First-principles data

Ta₁ on H-passivated diamond(111) (one H per top C atom) | rev-vdW-DF2 (remark: the same calculation in r2SCAN+rVV10 missed its lab check on barriers) | hopping diffusion barrier in the easiest direction 0.027 eV
O-precovered Ru(0001) (0.25 ML, hcp sites, 2×2), Zn atom (in CH3Zn; bonded to C, and to 3 Ru of the surface) of reacted ZnMe2 (split into CH3Zn (on Ru) and CH3 (on Ru)), coverage 0.99 per nm² | PBEsol ΔSCF on r2SCAN+rVV10 geometries (remark: its lab check passed, but had no case like this; its calibration, in a metal, may not carry over; other products may be lower) | core-level Zn 2p3/2 binding energy (from the Fermi level, calibrated to one measured line) 1021.05 eV